Simulation summary

Mg3FeB8 in Cmmm, +1.5% biaxial strain parallel to (001), zero out-of-plane strain by DFT (PBE) -> total magnetic moment per atom 0.15 Bohr magnetons per atom
Rb3CrBr6 in I4/mmm, at 8 GPa by LDA+U -> total magnetic moment per atom 0.30 Bohr magnetons per atom
K2FeNiF6 in Pbam by PBE+U -> total magnetic moment per atom 0.00 Bohr magnetons per atom
ZrRu2N3 in I4/mmm by DFT (PBE) -> total magnetic moment per atom 0.21 Bohr magnetons per atom
Pb3SnRu2O9 in P4/mmm, (110) biaxial strain, ε = +0.5% by DFT (PBE) -> total magnetic moment per atom 0.25 Bohr magnetons per atom
Ni2SiGe2 in P63/mmc by DFT (PBE) -> total magnetic moment per atom 0.00 Bohr magnetons per atom
CoAu2Cu in C2/m, +1% biaxial strain in the (100) plane by DFT (PBEsol) -> total magnetic moment per atom 0.42 Bohr magnetons per atom
Co6Ge2Si in P-6, at the lattice parameters of Pt6Ge2Si by DFT (r2SCAN) -> total magnetic moment per atom 0.95 Bohr magnetons per atom